Simulation summary

Calculations on antipolar orthorhombic (Pbca) ZrO2 with Ge on 3.12% of the cation sites and uncompensated vacancies on 3.12% of the O sites (stress-free, one quasi-random Zr31GeO62 cell) with r2SCAN+rVV10 (remark: not checked against measurements) yield a shortest lattice parameter of the pseudocubic cell of 5.022 angstrom, an intermediate pseudocubic lattice parameter of 5.094 angstrom and a largest of the three pseudocubic cell lengths of 5.264 angstrom.
With r2SCAN meta-GGA, we obtain for t-HfO<sub>2</sub>:La (P42/nmc) with 6.25% La on the cation sublattice and 1.56% charge-compensating V_O on the O sublattice (clamped to the polar phase's (111) plane at +2% biaxial strain, in its own lowest orientation, one quasi-random Hf30La2O63 cell) (remark: not checked against measurements; the tetragonal cell is distorted, and is tetragonal only on average) a shortest lattice parameter of the pseudocubic cell of 5.135 angstrom, an intermediate pseudocubic lattice parameter of 5.150 angstrom and a largest of the three pseudocubic cell lengths of 5.240 angstrom.
Calculations on t-ZrO<sub>2</sub>:Fe (P42/nmc) with 18.8% Fe on the cation sublattice and 4.69% charge-compensating V_O on the O sublattice (stress-free, one quasi-random Zr26Fe6O61 cell) with DFT-LDA (remark: not checked against measurements; the tetragonal cell is distorted, and is tetragonal only on average; an electronic state is unsure) yield a shortest lattice parameter of the pseudocubic cell of 5.000 angstrom, an intermediate pseudocubic lattice parameter of 5.021 angstrom and a largest of the three pseudocubic cell lengths of 5.085 angstrom.
Calculations on the P21/c monoclinic phase of HfO<sub>2</sub> with Si dopants occupying 6.25% of cation sites (clamped to the polar phase's (111) plane at +3% biaxial strain, in its own lowest orientation, one quasi-random Hf30Si2O64 cell) with r2SCAN meta-GGA (remark: not checked against measurements) yield a shortest lattice parameter of the pseudocubic cell of 4.976 angstrom, an intermediate pseudocubic lattice parameter of 5.195 angstrom and a largest of the three pseudocubic cell lengths of 5.255 angstrom.
With DFT-LDA, we obtain for monoclinic (P21/c) HfO2 with Sc on 6.25% of the cation sites and compensating vacancies on 1.56% of the O sites (clamped to the polar phase's (111) plane at -1% biaxial strain, in its own lowest orientation, one quasi-random Hf30Sc2O63 cell) (remark: not checked against measurements; the monoclinic phase is strongly distorted) a shortest lattice parameter of the pseudocubic cell of 4.996 angstrom, an intermediate pseudocubic lattice parameter of 5.106 angstrom and a largest of the three pseudocubic cell lengths of 5.293 angstrom.
Calculations on monoclinic P21/c HfO<sub>2</sub> with 6.25% cation-site In doping and 1.56% of O sites vacant for charge compensation (clamped to the polar phase's (111) plane at 0% biaxial strain, in its own lowest orientation, one quasi-random Hf30In2O63 cell) with r2SCAN meta-GGA (remark: not checked against measurements) yield a shortest lattice parameter of the pseudocubic cell of 5.063 angstrom, an intermediate pseudocubic lattice parameter of 5.179 angstrom and a largest of the three pseudocubic cell lengths of 5.410 angstrom.
With r2SCAN+rVV10, we obtain for Sn:HfO<sub>2</sub> in the antipolar Pbca phase, 12.5 cation% Sn (stress-free, one quasi-random Hf28Sn4O64 cell) (remark: not checked against measurements) a shortest lattice parameter of the pseudocubic cell of 4.991 angstrom, an intermediate pseudocubic lattice parameter of 5.048 angstrom and a largest of the three pseudocubic cell lengths of 5.214 angstrom.
Calculations on t-Hf<sub>0.5</sub>Zr<sub>0.5</sub>O<sub>2</sub>:Gd (P42/nmc) with 12.5% Gd on the cation sublattice and 3.12% charge-compensating V_O on the O sublattice (clamped to the polar phase's (111) plane at 0% biaxial strain, in its own lowest orientation, one quasi-random Hf14Zr14Gd4O62 cell) with r2SCAN meta-GGA (remark: not checked against measurements; the tetragonal cell is distorted, and is tetragonal only on average; nearer to cubic than to tetragonal) yield a shortest lattice parameter of the pseudocubic cell of 5.141 angstrom, an intermediate pseudocubic lattice parameter of 5.161 angstrom and a largest of the three pseudocubic cell lengths of 5.177 angstrom.